Q: What does DD-r²SCAN give for Ir at the Si position (Ir_Si) in 3C-silicon carbide (F-43m) (overall spin moment 0 μB when the defect charge is +1, 1 μB when it is 0) (remark: from an extrapolated curve; such barriers missed their lab check, and real ones can be far lower)?
A: The classical electron capture barrier at charge +1 from the configuration coordinate diagram is 0.13 eV.

Q: What does r²SCAN give for a Hf–vacancy defect pair (Hf_Ga–Va_Ga) in monoclinic gallium oxide (first Ga site 4-coordinate by O, mean 1.84 Å, second Ga site 4-coordinate by O, mean 1.84 Å, spin-only moments 2 μB (charge +2) and 1 μB (charge +1)) (remark: the spin is unsure; one charge is never the lowest (negative U); the pair isn't bound at some charges; one vibration describes it poorly; from an extrapolated curve; such barriers missed their lab check, and real ones can be far lower)?
A: The classical electron capture barrier at charge +2 from the configuration coordinate diagram is 0.04 eV.

Q: What does DD-r²SCAN give for N at the O position (N_O) in θ-alumina (O site type: 4 × Al at mean 1.93 Å, spin polarization 1 μB at q = 0 and 0 μB at q = -1, metastable minimum used for q = 0) (remark: from an extrapolated curve; such barriers missed their lab check, and real ones can be far lower)?
A: The classical hole trapping barrier from configuration-coordinate potential energy curves, defect charge -1 before capture is 0.49 eV.

Q: What does HISS give for Sn on As's site in zinc-blende GaAs (F-43m) (net spin 1 μB at charge 0 and 0 μB at charge -1) (remark: such barriers missed their lab check, and real ones can be far lower)?
A: The classical electron capture barrier at charge 0 from the configuration coordinate diagram is 0.97 eV.

Task: estimate the r²SCAN result for Zn at the In position (Zn_In) in bixbyite indium oxide (Ia-3) (In site surrounded by 6 O atoms averaging 2.19 Å away, m_tot(q = +1) = 2 μB, m_tot(q = 0) = 1 μB) (remark: the same atoms are lower as another defect; from an extrapolated curve; such barriers missed their lab check, and real ones can be far lower).
Answer: classical electron capture barrier at charge +1 from the configuration coordinate diagram 0.95 eV and Marcus electron-capture barrier, q = +1 1.29 eV

Q: What does HISS give for a B–Si defect pair (B_Si–Si_N) in β-silicon nitride (N site type: 3 × Si at mean 1.73 Å, spin polarization 1 μB at q = -1 and 0 μB at q = -2, metastable minimum used for q = -2) (remark: one charge is never the lowest (negative U); the same atoms are lower as another defect; such barriers missed their lab check, and real ones can be far lower)?
A: The classical electron capture barrier at charge -1 from the configuration coordinate diagram is 0.02 eV and the Marcus electron-capture barrier, q = -1 is 0.02 eV.

Q: What does HSE give for a F–Ti defect pair (F_O–Ti_Hf) in m-hafnium oxide (O site type: 3 × Hf at mean 2.08 Å, spin polarization 0 μB at q = +1 and 1 μB at q = 0, metastable minimum used for q = 0) (remark: the host also self-traps holes; such barriers missed their lab check, and real ones can be far lower)?
A: The classical hole trapping barrier from configuration-coordinate potential energy curves, defect charge 0 before capture is 1.44 eV and the non-radiative hole-capture barrier by Marcus theory, starting from charge state 0 is 1.17 eV.

Task: estimate the DD-r²SCAN result for Co at the Sn position (Co_Sn) in rutile tin dioxide (N↑ − N↓ equivalent to 1 μB at q = 0 and 2 μB at q = -1, higher-lying local minimum at q = -1) (remark: a lower electronic state was found; from an extrapolated curve; such barriers missed their lab check, and real ones can be far lower).
Answer: classical electron capture barrier at charge 0 from the configuration coordinate diagram 0.31 eV

Q: What does DD-r²SCAN give for a F–F defect pair (F_i–F_i) in InGaZnO4 (IGZO) (P2/m) (no cation disorder, net spin moment 1 μB in charge state -1 and 0 μB in charge state -2, charge state -2 being a metastable configuration) (remark: one charge is never the lowest (negative U); such barriers missed their lab check, and real ones can be far lower)?
A: The classical electron capture barrier at charge -1 from the configuration coordinate diagram is 0.01 eV, the Marcus electron-capture barrier, q = -1 is 0.02 eV and the non-radiative hole-capture barrier by Marcus theory, starting from charge state -2 is 0.27 eV.

Q: What does r²SCAN give for Be at the Zr position (Be_Zr) in monoclinic zirconia (P21/c) (overall spin moment 1 μB when the defect charge is -1, 0 μB when it is -2) (remark: it has rearranged away from the named sites; one charge is never the lowest (negative U); such barriers missed their lab check, and real ones can be far lower)?
A: The classical electron capture barrier at charge -1 from the configuration coordinate diagram is 1.00 eV.

Task: estimate the HISS result for a vacant Ti site (Va_Ti) in anatase (titanium dioxide) (N↑ − N↓ equivalent to 1 μB at q = -1 and 0 μB at q = -2, higher-lying local minimum at q = -2) (remark: one charge is never the lowest (negative U); such barriers missed their lab check, and real ones can be far lower).
Answer: classical electron capture barrier at charge -1 from the configuration coordinate diagram 0.00 eV and Marcus electron-capture barrier, q = -1 0.00 eV

Q: What does HSE give for S on O's site in HfZrO4 (Pc) (on the O site with 2 Hf + 1 Zr neighbours at a mean 2.11 Å, net spin 1 μB at charge +3 and 0 μB at charge +2, in a metastable form at charge +2) (remark: one charge is never the lowest (negative U); the carrier changes its orbital on the way; from an extrapolated curve; such barriers missed their lab check, and real ones can be far lower)?
A: The classical electron capture barrier at charge +3 from the configuration coordinate diagram is 1.29 eV.

Q: What does HSE give for a Ca–vacancy defect pair (Ca_Ga–Va_Ga) in GaN (gallium nitride) (N↑ − N↓ equivalent to 1 μB at q = -1 and 2 μB at q = -2, higher-lying local minimum at q = -2) (remark: one charge is never the lowest (negative U); the pair isn't bound at some charges; such barriers missed their lab check, and real ones can be far lower)?
A: The classical electron capture barrier at charge -1 from the configuration coordinate diagram is 0.20 eV.

Q: What does HISS give for a B–vacancy defect pair (B_Al–Va_N) in AlN (aluminum nitride) (N↑ − N↓ equivalent to 1 μB at q = -2 and 0 μB at q = -3, higher-lying local minimum at q = -2) (remark: it has rearranged away from the named sites; one charge is never the lowest (negative U); the same atoms are lower as another defect; such barriers missed their lab check, and real ones can be far lower)?
A: The classical electron capture barrier at charge -2 from the configuration coordinate diagram is 0.00 eV and the Marcus electron-capture barrier, q = -2 is 0.00 eV.

Q: What does DD-r²SCAN give for Ge on Si's site in Si2N2O (Cmc21) (net spin 0 μB at charge 0 and 1 μB at charge -1) (remark: one charge is never the lowest (negative U); from an extrapolated curve; such barriers missed their lab check, and real ones can be far lower)?
A: The classical electron capture barrier at charge 0 from the configuration coordinate diagram is 0.19 eV, the Marcus electron-capture barrier, q = 0 is 0.18 eV and the non-radiative hole-capture barrier by Marcus theory, starting from charge state -1 is 2.26 eV.